DFT results

Ge(100)-(2×1) with one SH and one H per dimer, all SH on the same side of the dimer row, reaction S-H* + SiMe3(NMe2) → S-SiMe3* + HNMe2 (first ligand exchange), 1.28 nm² surface cell; RPBE//r2SCAN+rVV10 (remark: r2SCAN+rVV10 missed its lab check on barriers; a barrierless path may exist; a lower path may exist; the saddle covers only part of the step); forward barrier from an intermediate state: 0.92 eV; transition-state energy relative to the separated reactants: 1.13 eV; barrier for the back reaction of the adsorbed products: 1.18 eV; ΔE‡_overall, largest rise from any state to a subsequent one, desorption step included: 1.13 eV
4H-polytype SiC, (0001) surface with bilayer steps, remaining dangling bonds terminated by H, reaction N2(g) → N2* (addition to dangling bonds; one N atom bonds to each site) at two neighbouring atoms of a step's edge (bare C and bare C), 2.62 nm² surface cell; rev-vdW-DF2//r2SCAN+rVV10 (remark: r2SCAN+rVV10 missed its lab check on barriers; a spin crossing wasn't calculated; its electronic state is in doubt); activation energy with respect to the adsorbed reactant: 0.91 eV; transition-state energy relative to the separated reactants: 0.79 eV; reverse barrier from an intermediate: 0.82 eV; overall reaction barrier, maximum energy rise from any state to a subsequent state: 0.91 eV
NH2/NH-terminated β-Si3N4(0001) (6.0 and 6.0 nm⁻², respectively), etch step (*N)2(*NH)Si(NH2) + H2O(g) → (*N)2(*NH)Si(OH) + NH3(g) (H2O replacing NH2), 1.50 nm² surface cell; ωB97M-V//r2SCAN+rVV10 with a CCSD(T) cluster correction (remark: r2SCAN+rVV10 missed its lab check on barriers); reaction barrier with respect to the adsorbed reactant: 1.71 eV; transition-state energy relative to the separated reactants: 1.32 eV; ETS − E_products(ads): 2.24 eV
β-ZrF4(-111), ligand transfer F* + Si(CH3)4 → CH3* + SiF(CH3)3, which hands CH3 to a top Zr atom (originally bonded to 6 F), 1.80 nm² cell; RPBE//r2SCAN+rVV10 (remark: r2SCAN+rVV10 missed its lab check on barriers); reaction barrier with respect to the adsorbed reactant: 2.09 eV; transition-state energy relative to the separated reactants: 2.46 eV; ETS − E_products(ads): 1.41 eV; max_(i<j) (Ej − Ei) along the reaction path, including desorption: 2.46 eV
amorphous Si40C44H60 (SiC:H, [H] = 42 at.%), reaction Si-CH3 + HF → Si-F + CH4 of one molecule with one Si-CH3 bond, via the lowest-energy TS located among the bonds studied; rev-vdW-DF2 on r2SCAN+rVV10 geometries (remark: barely checked against measurements; the glass is a bond-switching model; probably about 0.2 eV too low, to judge by coupled cluster on molecules); activation energy relative to the molecule's lowest-energy state next to the bond: 1.50 eV
(0001) surface of ruthenium carrying 1.0 Cl per nm² on the terrace, etch step *RuO2Cl + *Cl → RuO2Cl2(g) (the Ru is an adatom, and takes Cl from the terrace), 1.01 nm² surface cell; r2SCAN+rVV10 (remark: not checked against measurements; no saddle was found; the initial surface has a lower form); E_act: 6.47 eV
α-cristobalite SiO2(101) with 4.9 single silanols per nm², etch step (*O)3Si(OH) + HF(g) → (*O)2SiF(OH) + *OH (HF breaking the Si-O back bond, with a neighbouring group of the surface as the proton's relay), 1.63 nm² cell; RPBE//r2SCAN+rVV10 (remark: r2SCAN+rVV10 missed its lab check on barriers; a lower path may exist); reaction barrier with respect to the adsorbed reactant: 2.45 eV; transition-state energy relative to the separated reactants: 2.04 eV; backward reaction barrier: 1.48 eV
Si(111) with chlorine termination, reaction GeH4(g) + Cl* → GeH3* + HCl(g) (exchange with a surface group; the two bonds swap partners) at a surface Si atom, 1.15 nm² supercell; HSE06-D3(BJ)//r2SCAN+rVV10 (remark: not checked against measurements); ΔE‡ relative to the adsorbed reactants: 3.16 eV; transition-state energy relative to the separated reactants: 2.98 eV; transition-state energy relative to the adsorbed products: 2.79 eV; effective activation barrier E_eff (maximum height of any state above any preceding state, desorption included): 3.16 eV
amorphous silicon oxycarbide with 9% C and no H (modelled as Si42C10O64), reaction Si-C + NH3 → Si-NH2 + H-C of one molecule with one Si-C bond, at one 1.96 Å bond picked for a low product, with the attacked Si bonded to 3 O and 1 C, and the leaving C to 4 Si at angles of 105°, 106° and 127° to the bond; rev-vdW-DF2 on r2SCAN+rVV10 geometries (remark: barely checked against measurements; the glass is a bond-switching model; other bonds change too; probably about 0.2 eV too low, to judge by coupled cluster on molecules; the highest of 3 saddles; includes the molecule's move from another atom, where it may react more easily; a higher saddle may lie on the way); activation energy relative to the molecule's lowest-energy state next to the bond: 2.46 eV
amorphous InGaZnO4 with 6.9 OH/nm², reaction Ru(tmm)(CO)3 → Ru(tmm)(CO)2* + CO (Ru(tmm)(CO)3 = tricarbonyl(trimethylenemethane)ruthenium), 1.16 nm² supercell; rev-vdW-DF2//r2SCAN+rVV10 (remark: r2SCAN+rVV10 missed its lab check on barriers; one patch of a glass that a learned potential made; the slab has a lower form); energy barrier with respect to the adsorbed state: 1.64 eV; transition-state energy relative to the separated reactants: 0.92 eV
amorphous HfO2 with 6.7 OH/nm², reaction SnCl4 → SnCl3* + Cl*, 1.19 nm² supercell; optB88-vdW//r2SCAN+rVV10 (remark: r2SCAN+rVV10 missed its lab check on barriers; one patch of a glass that a learned potential made); energy barrier with respect to the adsorbed state: 0.87 eV; transition-state energy relative to the separated reactants: -1.09 eV
diamond(111), with one H on each top C atom, reaction C-H* + SiMe3(NMe2) → C-SiMe3* + HNMe2 (ligand exchange on a hydrogen-ended surface), 0.88 nm² cell; ωB97M-V//r2SCAN+rVV10 (remark: not checked against measurements; a structure isn't fully relaxed); activation energy with respect to the adsorbed reactant: 4.45 eV; transition-state energy relative to the separated reactants: 3.85 eV; barrier for the back reaction of the adsorbed products: 2.96 eV; ΔE‡_overall, largest rise from any state to a subsequent one, desorption step included: 4.45 eV